Formula & Space group & Case & Method & Result \\
\hline
HfZr2TiN4 & P3m1 & neutral N vacancy (next to 2 N, 3 Ti and 3 Zr), 32-atom cell & r²SCAN+rVV10 & density of states within about 0.4 eV of the Fermi level 0.333 states/eV per atom \\
TeOF$_2$ & Pca2$_1$ & - & MGGAC & calculated widest gap near the Fermi level 3.721 eV; calculated gap between filled and empty levels 3.721 eV \\
ZrPd2Zn2 & - & (100) film, about 11 Å thick (on the ordered crystal's own axes), with Pt for the outermost Pd & HSE06 hybrid DFT & calculated band gap 0.00 eV \\
Mn$_4$GeS$_8$ & - & (001) surface slab, about 14 Å thick (on the ordered crystal's own axes), with Se for the outermost S & r2SCAN meta-GGA & magnetic moment 0.41 μB per atom \\
rock-salt PbPo(110) slab & - & 13.9 Å film & r2SCAN meta-GGA & surface energy 0.25 J/m² \\
Mg$_4$IrCu(101) slab & P4/mmm & 9.1 Å film & r2SCAN meta-GGA & density of states within about 0.2 eV of the Fermi level 0.382 states/eV per atom \\
NiCu & C2/m & (001) surface, 7.7 Å film & DFT (PBEsol) & density of states within about 0.2 eV of the Fermi level 1.229 states/eV per atom; spin polarisation near the Fermi level -36.56 %; largest spin moment on one atom 0.263 μB \\
Fr$_4$RbBr$_5$(100) slab & Immm & 10.2 Å film & HSEsol & calculated band gap 4.56 eV \\